First-principles data

GaN, oxygen substitutional on nitrogen adjacent to a lithium substitutional on gallium, charge 0, spin 1/2, about Cs symmetry, nucleus: N with 3 Ga at 1.94 Å, with the most spin by HSE => net p spin on the atom (in its PAW sphere) 0.514 electrons